- LiGaZr2O6 (space group P4/mmm): PBE density of electronic states g(E) within roughly 0.2 eV on either side of the Fermi level 0.599 states/eV per atom
- Ti4WC5 (space group R-3m), +0.8% biaxial strain in the (0001) plane: LAK density of electronic states g(E) within roughly 0.2 eV on either side of the Fermi level 0.208 states/eV per atom
- tetragonal TeMoO6 (space group P4/mmm, tetragonal), at 2.5 GPa: MS2 density of electronic states g(E) within roughly 0.2 eV on either side of the Fermi level 0.045 states/eV per atom
- tetragonal CuS (copper sulfide) (space group P4_2/mmc, tetragonal), +3% uniaxial strain parallel to [110]: r2SCAN+D4 density of electronic states g(E) within roughly 0.2 eV on either side of the Fermi level 0.382 states/eV per atom, Fermi-surface average of vF 6.327 10⁵ m/s, E_strain -0.158 meV per atom, tension-positive uniaxial stress -0.079 GPa